At the r2SCAN ΔSCF on r2SCAN+rVV10 geometries level, a surface Co atom (bonded to H and 9 Co; 0.1 Å above the adsorbate-free surface's top heavy atom) beside intact adsorbed SiH(NMe2)3 on pristine cobalt (0001) substrate (surface coverage 1.19 nm⁻²) (remark: its lab check passed, but had no case like this; at best metastable, as a reacted form is lower; about the mean of a spin-split line) shows a cobalt 2p3/2 core-electron binding energy shift (ΔCEBE) from the same level in the substrate of -0.11 eV, a Co 2p3/2 CLS in the initial-state approximation, relative to the substrate peak of -0.23 eV and a relaxation contribution to the Co 2p3/2 chemical shift with respect to the substrate peak of 0.12 eV.